Computed values

Task: estimate the r2SCAN result for interstitial fluorine at the (112)/[11̄0] symmetric tilt boundary in WSi₂ (C11b structure) (preferred interstitial site, areal solute density 1/0.82 nm⁻²) (remark: not checked against measurements).
Answer: energy of the segregated solute minus that of the solute at an interstitial site in bulk WSi₂ -3.38 eV